First-principles data

Crystal	System	Functional	Remark	Mean out-of-plane polar cation-anion offset in the bulk [Å]
slab of Pca2_1 HfO<sub>2</sub>(001) in contact on both sides with the Si face of short-circuited CoSi<sub>2</sub>(001) electrodes	8 cation planes thick, fluorite-type CoSi2 strained to fit the film, abrupt single-domain model, polarization counted from cubic fluorite	r2SCAN+rVV10	not checked against measurements	0.29
Al(111)/w-ZnO(0001)/Al(111) capacitor in short circuit	8 cation planes thick, fcc Al strained to fit the film, single domain	r2SCAN+rVV10	not checked against measurements	0.63
metal–ferroelectric–metal stack (P4mm PbTiO<sub>3</sub> (001) film, TiN (001) electrodes, short-circuited)	16 cation planes thick, ending in TiO2 below and PbO above, rock-salt TiN strained to fit the film, abrupt single-domain model, polarized away from the top interface	r2SCAN+rVV10	not checked against measurements	0.41
ferroelectric Pca2_1 HfO<sub>2</sub>(001) film sandwiched between Hf(0001) electrodes under short-circuit conditions	8 cation planes thick, hcp Hf strained to fit the film, abrupt single-domain model, polarization counted from cubic fluorite	r2SCAN+rVV10	not checked against measurements	0.29
metal–ferroelectric–metal stack (P4mm PbTiO<sub>3</sub> (001) film, RuAl (001) electrodes with Ru termination, short-circuited)	17 cation planes thick, ending in TiO2, CsCl-type RuAl strained to fit the film, abrupt single-domain model	r2SCAN+rVV10	not checked against measurements	0.41
a shorted capacitor of polar (Pca21) Hf0.5Zr0.5O2 (111) between Mo-ended MoN(0001) electrodes	6 cation planes thick, ordered alloy, NiAs-type MoN strained to fit the film, abrupt single-domain model, polarization counted from cubic fluorite	r2SCAN+rVV10	not checked against measurements	0.17
a shorted capacitor of wurtzite AlN (0001) between O-ended RuO2(101) electrodes	8 cation planes thick, rutile RuO2 strained to fit the film, single domain	r2SCAN+rVV10	not checked against measurements	0.59
a shorted capacitor of wurtzite Al0.67Sc0.33N (0001) between Al-ended IrAl(001) electrodes	8 cation planes thick, ordered alloy with zigzag chains of the rarer cation, CsCl-type IrAl strained to fit the film, abrupt single-domain model	r2SCAN+rVV10	not checked against measurements	0.50
wurtzite-phase Al<sub>0.75</sub>Sc<sub>0.25</sub>N (0001) layer between two grounded B-terminated TiB<sub>2</sub> (0001) contacts	8 cation planes thick, ordered alloy with zigzag chains of the rarer cation, AlB2-type TiB2 strained to fit the film, abrupt single-domain model	r2SCAN+rVV10	not checked against measurements	0.55
slab of Pca2_1 Hf<sub>0.5</sub>Zr<sub>0.5</sub>O<sub>2</sub>(001) in contact on both sides with the Si face of short-circuited CoSi<sub>2</sub>(001) electrodes	8 cation planes thick, ordered alloy, fluorite-type CoSi2 strained to fit the film, abrupt single-domain model, polarization counted from cubic fluorite, with 1 O removed for each outermost cation at its top interface, polarized toward the top interface	r2SCAN+rVV10	not checked against measurements	0.29
a shorted capacitor of wurtzite Al0.67Sc0.33N (0001) between Al-ended RuAl(001) electrodes	8 cation planes thick, ordered alloy with zigzag chains of the rarer cation, CsCl-type RuAl strained to fit the film, abrupt single-domain model	r2SCAN+rVV10	not checked against measurements	0.50
metal–ferroelectric–metal stack (P4mm KNbO<sub>3</sub> (001) film, TiC (001) electrodes, short-circuited)	17 cation planes thick, ending in KO, rock-salt TiC strained to fit the film, abrupt single-domain model	r2SCAN+rVV10	not checked against measurements	0.14
zero-bias junction of FE HfO<sub>2</sub>(001) (Pca2_1) with N-terminated VN(111) on both sides	8 cation planes thick, rock-salt VN strained to fit the film, abrupt single-domain model, polarization counted from cubic fluorite	r2SCAN+rVV10	not checked against measurements	0.29
a shorted capacitor of tetragonal (P4mm) BaTiO3 (001) between Pt(001) electrodes	9 cation planes thick, ending in BaO, fcc Pt strained to fit the film, abrupt single-domain model	r2SCAN+rVV10	not checked against measurements	0.14
a shorted capacitor of wurtzite GaN (0001) between RhAl(110) electrodes	8 cation planes thick, CsCl-type RhAl strained to fit the film, abrupt single-domain model	r2SCAN+rVV10	not checked against measurements	0.64
a shorted capacitor of polar (Pca21) Hf0.5Zr0.5O2 (111) between Rh(111) electrodes	4 cation planes thick, ordered alloy, fcc Rh strained to fit the film, abrupt single-domain model, polarization counted from cubic fluorite	r2SCAN+rVV10	not checked against measurements	0.17
shorted thin-film capacitor of wurtzite-structured Al<sub>0.67</sub>Sc<sub>0.33</sub>N(0001) with Ti-terminated TiN(111) as top and bottom electrodes	8 cation planes thick, ordered alloy with zigzag chains of the rarer cation, rock-salt TiN strained to fit the film, abrupt single-domain model, with 1 N added for each outermost cation at its top interface, polarized away from the top interface	r2SCAN+rVV10	not checked against measurements	0.50
ferroelectric Pca2_1 Hf<sub>0.5</sub>Zr<sub>0.5</sub>O<sub>2</sub>(001) film sandwiched between Mo(110) electrodes under short-circuit conditions	6 cation planes thick, ordered alloy, bcc Mo strained to fit the film, abrupt single-domain model, polarization counted from cubic fluorite	r2SCAN+rVV10	not checked against measurements	0.29
V(001)/P4mm-PbTiO<sub>3</sub>(001)/V(001) junction in short circuit	16 cation planes thick, ending in TiO2 below and PbO above, bcc V strained to fit the film, abrupt single-domain model, polarized away from the top interface	r2SCAN+rVV10	not checked against measurements	0.41
wurtzite AlN(0001) thin film sandwiched between RhAl(110) electrodes under short-circuit conditions	8 cation planes thick, CsCl-type RhAl strained to fit the film, abrupt single-domain model	r2SCAN+rVV10	not checked against measurements	0.59
shorted thin-film capacitor of wurtzite-structured Al<sub>0.75</sub>Sc<sub>0.25</sub>N(0001) with Ta-terminated TaN(111) as top and bottom electrodes	8 cation planes thick, ordered alloy with zigzag chains of the rarer cation, rock-salt TaN strained to fit the film, abrupt single-domain model	r2SCAN+rVV10	not checked against measurements	0.55
Al(111)/w-Al<sub>0.67</sub>Sc<sub>0.33</sub>N(0001)/Al(111) capacitor in short circuit	8 cation planes thick, ordered alloy with zigzag chains of the rarer cation, fcc Al strained to fit the film, abrupt single-domain model, with 1 N removed and 1 O added for each outermost cation at its top interface, polarized toward the top interface	r2SCAN+rVV10	not checked against measurements	0.50